{"compound": "Y4Sb2PBi", "space_group": "P4/mmm", "method": "HSE", "theoretical band gap [eV]": 0.00}
{"compound": "(001)-oriented RhAg8 surface", "space_group": "I4/mmm", "system": "6.1 Å thin film", "method": "HSE", "theoretical band gap [eV]": 0.00}
{"compound": "ScCuSe2", "system": "(110) film, thickness t ≈ 11 Å (ordered-cell indices), S substitution at the outermost Se sites", "method": "HSE", "theoretical band gap [eV]": 1.85}
{"compound": "SmRh2B2C", "space_group": "I4/mmm", "system": "(100) surface, 3.8 Å film", "method": "r²SCAN", "remark": "doubtful: the cell isn't fully relaxed", "theoretical band gap [eV]": 0.00}
{"compound": "Ni3B (trinickel boride)", "space_group": "I-4", "system": "(100)-oriented surface, 8.3 Å thin film", "method": "HSE", "theoretical band gap [eV]": 0.00, "experimental value": "bulk Ni3B (Pnma): band gap 0 eV (a metal, no gap)"}
{"compound": "TaMn4Al3", "space_group": "P4/mmm", "method": "HISS", "theoretical band gap [eV]": 0.00}
{"compound": "(110)-oriented Pd4Te surface", "space_group": "P-42_1c", "system": "7.6 Å thin film", "method": "GGA-PBEsol", "theoretical band gap [eV]": 0.00}
{"compound": "La2Ru2Ga2C", "system": "(100) film, thickness t ≈ 13 Å (ordered-cell indices), Si substitution at the outermost Ga sites", "method": "HSE", "theoretical band gap [eV]": 0.00}